## Y2Rh3GaGe4 (P-4m2)
HISS results
density of states within about 0.4 eV of the Fermi level: 0.331 states/eV per atom

## Ti3Fe4Ga (P4/mmm), neutral Fe vacancy defect (VFe) (8-fold site), supercell of 32 atoms
r²SCAN results
remark: doubtful: a label or description may not fit the structure that was computed
density of states within about 0.4 eV of the Fermi level: 0.380 states/eV per atom

## Hf2FeIr (P4/mmm), neutral Fe vacancy defect (VFe), supercell of 32 atoms
MS-PBEl results
remark: doubtful
density of states within about 0.4 eV of the Fermi level: 0.537 states/eV per atom
spin polarisation near the Fermi level: 22.61 %
net spin moment of the cell: 4.704 μB
largest spin moment on one atom: 1.460 μB

## Y4InSnC2 (P-6m2), Si substituting for In, 1 in 4
HSE06 results
density of states within about 0.4 eV of the Fermi level: 0.230 states/eV per atom

## TaW3S3Se5 (Cm), neutral Se vacancy defect (VSe) (site 1 of 5), supercell of 24 atoms
HSE06 results
density of states within about 0.4 eV of the Fermi level: 0.255 states/eV per atom

## Sr6Mg2N (Fm-3m), neutral Sr vacancy defect (VSr), supercell of 36 atoms
HSE06 results
density of states within about 0.4 eV of the Fermi level: 0.773 states/eV per atom

## Ta2Mo3CrC6 (P3m1), B substituting for C (site 1 of 6), 1 in 24
HSE06 results
density of states within about 0.4 eV of the Fermi level: 0.349 states/eV per atom

## Zr3SSe4Te (P3m1), neutral Se on the Te site (SeTe), supercell of 36 atoms
r2SCAN+D3(BJ) results
remark: doubtful: the average over energy may be far from the value at the Fermi level itself, and can even change the other way
density of states within about 0.4 eV of the Fermi level: 0.123 states/eV per atom